Compound & Space group & System & Method & Remark & Result \\
\hline
Zr3CuAs & Cmcm & - & PET-MAD-S 1.6 (machine-learned potential) & - & shear modulus (Hill average) 34.53 GPa; Young's modulus (Hill average) 93.37 GPa; Poisson's ratio (Hill average) 0.352; longitudinal speed of sound in a polycrystal 4.755 km/s; transverse speed of sound in a polycrystal 2.272 km/s; elastic Debye temperature 278.1 K \\
Na3PSe4 (sodium tetraselenophosphate) & Pmn21 & at the lattice parameters of Ag3PSe4 & PET-MAD-S 1.6 (machine-learned potential) & - & shear modulus (Hill average) 7.62 GPa; Young's modulus (Hill average) 20.75 GPa; Poisson's ratio (Hill average) 0.363; longitudinal speed of sound in a polycrystal 3.156 km/s; transverse speed of sound in a polycrystal 1.465 km/s; elastic Debye temperature 169.5 K \\
KInSe2 & R-3m & - & SevenNet-l3i5 (machine-learned potential) & - & shear modulus (Hill average) 15.22 GPa; Young's modulus (Hill average) 39.64 GPa; elastic constant C11 56.95 GPa; elastic constant C12 29.64 GPa; elastic constant C13 18.46 GPa; elastic constant C33 55.11 GPa \\
RbTlHg2Sb2 & P-3m1 & at the lattice parameters of CsTlHg2Sb2 & r²SCAN & - & shear modulus (Hill average) 11.55 GPa; Young's modulus (Hill average) 29.56 GPa; elastic constant C11 59.98 GPa; elastic constant C12 33.12 GPa; elastic constant C13 9.25 GPa; elastic constant C33 20.12 GPa \\
KZnP & P-6m2 & at the lattice parameters of RbZnP & r²SCAN & - & shear modulus (Hill average) 22.62 GPa; Young's modulus (Hill average) 54.74 GPa; elastic constant C11 109.8 GPa; elastic constant C12 29.45 GPa; elastic constant C13 -0.05 GPa \\
ScHfRuIn & P4mm & - & PET-MAD-S 1.6 (machine-learned potential) & doubtful: it relaxed to a cell whose proportions differ from the given one's by over 8% & shear modulus (Hill average) 52.74 GPa; Young's modulus (Hill average) 132.8 GPa; elastic constant C11 235.0 GPa; elastic constant C12 25.28 GPa; elastic constant C13 59.24 GPa; elastic constant C33 106.3 GPa \\
Pt4Ag3 & I4/mmm & - & SevenNet-l3i5 (machine-learned potential) & - & shear modulus (Hill average) 38.81 GPa; Young's modulus (Hill average) 108.6 GPa; elastic constant C11 296.9 GPa; elastic constant C12 106.3 GPa; elastic constant C13 152.4 GPa; elastic constant C33 207.3 GPa \\
MnRu3Ge4 & R3 & - & PET-OMat-S (machine-learned potential) & - & shear modulus (Hill average) 66.80 GPa; Young's modulus (Hill average) 174.1 GPa; elastic constant C11 261.0 GPa; elastic constant C12 107.0 GPa; elastic constant C13 86.43 GPa; elastic constant C33 246.7 GPa \\
NaCaIrH6 & P4/nmm & - & MACE-MPA-0 (machine-learned potential) & - & shear modulus (Hill average) 29.07 GPa; Young's modulus (Hill average) 71.39 GPa; highest zone-centre vibration of the computed cell 2101 cm⁻¹; energy relative to the F-43m order 6.550 meV/atom; Poisson's ratio (Hill average) 0.228; longitudinal speed of sound in a polycrystal 4.281 km/s \\
Mn2Pt5Co & P3m1 & - & SevenNet-l3i5 (machine-learned potential) & - & shear modulus (Hill average) 30.76 GPa; Young's modulus (Hill average) 84.63 GPa; elastic constant C11 169.5 GPa; elastic constant C12 114.6 GPa; elastic constant C13 79.35 GPa; elastic constant C33 147.9 GPa \\
Pt2Cu2Zn & R-3m & - & PET-OMat-S (machine-learned potential) & - & shear modulus (Hill average) 60.75 GPa; Young's modulus (Hill average) 162.5 GPa; elastic constant C11 289.8 GPa; elastic constant C12 115.6 GPa; elastic constant C13 109.5 GPa; elastic constant C33 255.5 GPa \\
RaNiCl6 & R-3m & - & BEEF-vdW & - & shear modulus (Hill average) 6.36 GPa; Young's modulus (Hill average) 16.93 GPa; elastic constant C11 19.45 GPa; elastic constant C12 10.58 GPa; elastic constant C13 12.32 GPa \\
Nb3VAu2 & P-1 & - & PET-OMAD-S (machine-learned potential) & - & shear modulus (Hill average) 45.05 GPa; Young's modulus (Hill average) 124.5 GPa; highest zone-centre vibration of the computed cell 239.8 cm⁻¹; energy relative to the Amm2 order 0.320 meV/atom; Poisson's ratio (Hill average) 0.382; longitudinal speed of sound in a polycrystal 4.401 km/s \\
Hf2ZnAl & P4/mmm & - & MACE-MPA-0 (machine-learned potential) & - & shear modulus (Hill average) 55.35 GPa; Young's modulus (Hill average) 141.6 GPa; energy relative to the Pmmm structure -2.93 meV/atom; Poisson's ratio (Hill average) 0.280; longitudinal speed of sound in a polycrystal 4.222 km/s; transverse speed of sound in a polycrystal 2.336 km/s \\
Zr4C3P & R-3m & - & PET-OMat-S (machine-learned potential) & - & shear modulus (Hill average) 130.3 GPa; Young's modulus (Hill average) 317.2 GPa; elastic constant C11 351.0 GPa; elastic constant C12 94.78 GPa; elastic constant C13 114.1 GPa; elastic constant C33 336.9 GPa \\
BaSc4O7 & Pmmn & - & SevenNet-l3i5 (machine-learned potential) & - & shear modulus (Hill average) 25.70 GPa; Young's modulus (Hill average) 70.04 GPa; Poisson's ratio (Hill average) 0.362; longitudinal speed of sound in a polycrystal 5.612 km/s; transverse speed of sound in a polycrystal 2.607 km/s; elastic Debye temperature 349.1 K \\